Within HSE, Ru6Ti5W (Immm, #71) is found to have a volume of 14 Å³/atom. Ru5Si4Ta (P4/mmm, #123) was studied in HSE, where its computed band gap equals 0.0 eV. A Pt_Cr center in CrKO2 (C2/m, #12) (substituted fraction x = 1/8) was studied in r2SCAN+SOC, where its largest spin moment on one atom equals 2.855 μB and its largest orbital moment on one atom, in size equals 0.162 μB. Within r²SCAN, a Ga_Mg center in CMgN2 (R-3m, #166) (6.25% Ga-doped) is found to have a lattice constant a of 3.267 Å, a lattice constant c of 14.14 Å, a mean distance from the doped site to its 6 nearest neighbours of 2.225 Å and a change in volume per atom of 0.279 %. In5MgNi6(100) (C2/m, #12) (film 13.1 angstroms in thickness) was studied in r²SCAN, where its work function equals 4.6 eV. Within r²SCAN, GeTe4Zn2(101) (I-42m, #121) (film 5.3 angstroms in thickness) is found to have an electron affinity of 3.9 eV. A Co_Mn center in F6MnNaRb2 (I4/mmm, #139) (substituted fraction x = 1/4) was studied in r2SCAN+rVV10 (remark: doubtful: the moment doesn't fit the electron count, so bands are partly filled on this k-mesh), where its computed widest gap near the Fermi level equals 1.168 eV and its computed gap between filled and empty levels equals 0.000 eV. MoN3Y (P21/m, #11) was studied in GGA-PBEsol, where its mean electron mass equals 0.78 m_e. Within r2SCAN+D3(BJ)-ATM, the (100) surface of CaPt2GaSi (P4/nmm) (4.1 Å film) is found to have a surface energy of 1.3 J/m2. Within HSE, the (010) surface of Sr2Cu2HfSe5 (C2/m) (4.0 Å film) (remark: doubtful: it includes the strain energy of another functional's geometry) is found to have a surface energy of 0.4 J/m2. Within MS0, HfZrAg (P4/mmm) (remark: doubtful: it includes the strain energy of another functional's geometry) is found to have an energy of formation of -0.2 eV/atom. Ru substituting for Co (next to 4 Co and 8 Fe) in Fe4Co3Pd (I4/mmm) (1 in 12) was studied in HSE, where its density of states within about 0.4 eV of the Fermi level equals 0.258 states/eV per atom, its spin polarisation near the Fermi level equals -13.14 %, its net spin moment of the cell equals 73.74 μB and its largest spin moment on one atom equals 3.380 μB.